First-principles data

When B6 Nb1 Ti2 in R-3m, #166 is calculated with r²SCAN, the phonon-limited resistivity at 300 K along the most conductive direction (r2SCAN, with any spin-orbit correction) is 5.60 μΩ-cm.
We ran r²SCAN on CaAu2O4 in I41/a and found that its G is 53.2 GPa and its E is 138 GPa.